Calculated properties

CoSi2(111) (bare, Si-Co-Si termination), surface Co atom (bonded to 7 Si, and to C of the adsorbate; 0.3 Å below the adsorbate-free surface's top heavy atom) beside reacted COS (split into CO (on Co) and S (on Co and Si)), at a coverage of 0.91/nm²
functional: PBEsol ΔSCF on r²SCAN+rVV10 geometries
remark: its lab check passed, but had no case like this; other products may be lower
binding energy offset of the cobalt 2p3/2 photoemission peak from the substrate's own peak: 0.53 eV

Co(0001) (clean surface), surface Co atom (bonded to H and 9 Co; level with the adsorbate-free surface's top heavy atom; one of 3 alike) beside the adsorbed product of the step aniline → NHPh* + H* (aniline dissociates at a bond to H), at a coverage of 1.19/nm²
functional: RPBE ΔSCF on r²SCAN+rVV10 geometries
remark: its lab check passed, but had no case like this; the product may have lower forms; about the mean of a spin-split line
binding energy offset of the cobalt 2p3/2 photoemission peak from the substrate's own peak: -0.12 eV